Simulation summary

With GGA-PBEsol, we obtain for VSn (P6/mmm) a density of states within about 0.2 eV of the Fermi level of 0.820 states/eV per atom. Calculations on ordered MnAl0.5Ga0.5 (P4/mmm) with r²SCAN yield a density of states within about 0.2 eV of the Fermi level of 0.584 states/eV per atom, a mean Fermi velocity of 4.183 10⁵ m/s, a spin polarisation near the Fermi level of -15.86 % and a largest spin moment on one atom of 2.710 μB. With DFT-LDA, we obtain for Ru3Ni2Cu (P4mm) (-1.5% biaxial strain in the (001) plane) a density of states within about 0.2 eV of the Fermi level of 1.232 states/eV per atom. With r²SCAN, we obtain for VMnCoNi (Pmmm) (remark: doubtful: it relaxed to a cell whose proportions differ from the given one's by over 8%) a density of states within about 0.2 eV of the Fermi level of 0.571 states/eV per atom, a mean Fermi velocity of 3.236 10⁵ m/s, a spin polarisation near the Fermi level of -82.76 %, a largest spin moment on one atom of 3.262 μB and an orbital moment of the most magnetic element of 0.015 μB.